First-principles data

With r2SCAN+rVV10, we obtain for the etch step (*Si)2(*SiH)Si(OH) + H2O(g) + H2O(g) → (*Si)2Si(OH)2 + *SiH2 + H2O(g) (H2O breaking the Si-Si dimer bond, with a second H2O as the proton's relay) on Si(100)-(2×1), with one OH and one H on each dimer, and every OH on the same side of the row (1.18 nm² cell) a ZPE(TS) − ZPE(adsorbed state) of -0.09 eV, a change in zero-point energy from the separated reactants to the transition state of 0.11 eV, a zero-point correction to the joint adsorption energy of both molecules before they react of 0.21 eV and a difference in zero-point vibrational energy between the separated products and the separated reactants of 0.01 eV.

With r2SCAN+rVV10, we obtain for the etch step (*O)2SiF2 + HF(g) → (*O)SiF3 + *OH (HF breaking the Si-O back bond; once the site has reacted with 1 HF) on amorphous SiO2 with an OH coverage of 4.1 nm⁻² (Si site with initial d(Si–F) = 1.57, 1.58 Å and d(Si–O) = 1.59, 1.61 Å, 1.45 nm² supercell) (remark: one patch of a glass that a learned potential made; one site of one small amorphous model; the surface is metastable, as it has a lower form) a ZPE(TS) − ZPE(adsorbed state) of -0.09 eV, a change in zero-point energy from the separated reactants to the transition state of 0.00 eV, a ΔZPE_ads (before reaction) of 0.08 eV and a ZPE(product) − ZPE(separated reactants) of 0.09 eV.